Task: estimate the rev-vdW-DF2//r²SCAN+rVV10 result for Cl/Cu(111) with 1.5 Cl atoms nm⁻² adsorbed on the originally clean surface (0.66 nm² cell) (remark: r2SCAN+rVV10 missed its lab check on level shifts).
Answer: work function 5.14 eV and change in work function from the unmodified surface 0.08 eV

Q: What does r²SCAN+rVV10 give for pseudomorphic Au/W(110) (2 monolayers)?
A: The work function is 5.08 eV, the shortest distance from the first layer to substrate W is 2.85 Å, the Bader charge per atom of the first layer is -0.26 e, the magnitude of the top layer's Hirshfeld spin moment per atom is 0.00 μB and the top layer's d-band centre relative to the Fermi level is -3.80 eV.

Task: estimate the RPBE//r²SCAN+rVV10 result for the pristine Ir(111) surface (0.76 nm² cell).
Answer: work function 5.36 eV

Q: What does rev-vdW-DF2//r²SCAN+rVV10 give for I/Ag(111) with 1.2 I atoms nm⁻² adsorbed on the originally clean surface (0.86 nm² cell) (remark: r2SCAN+rVV10 missed its lab check on level shifts)?
A: The work function is 4.87 eV and the change in work function from the unmodified surface is 0.13 eV.